DFT results

- BaMgN₁₂ in F222: r2SCAN-L (remark: doubtful: the cell and its end members may not have kept one structure) energy of mixing ΔE_mix (reference states: BaN₆ and MgN₆, both in space group Fddd) 37.59 meV per atom